Calculated properties

r2SCAN+rVV10 predicts that a surface Al atom (bonded to 6 Ru and 4 Al, and to 2 C and Co of the adsorbate; 0.2 Å below the adsorbate-free surface's top heavy atom) beside intact adsorbed dicobalt hexacarbonyl tert-butylacetylene on bare RuAl(110) (coverage 1.00 per nm²) (remark: partly dissociated, with a bond stretched by over 18%; at best metastable, as a reacted form is lower) has a shortest Al–Ru bond of 2.45 angstrom, a longest Al–Ru bond length of 2.71 angstrom, a shortest Al–Al bond of 2.84 angstrom, a longest Al–Al bond length of 3.01 angstrom, a shortest Al–C bond length to the adsorbate of 2.26 angstrom and a longest Al–C bond length to the adsorbate of 2.37 angstrom.